Calculations on Ta substituting for Nb in ferroelectric LiNbO3 [R3c] (1 in 8) with HSE06@PBE yield a theoretical max. energy gap near EF of 5.471 eV and a theoretical E_LUMO − E_HOMO of 5.471 eV. Measurements on undoped LiNbO3 (R3c) find an optical gap of 3.8 eV (single crystal, approximate, absorption edge at 330 nm).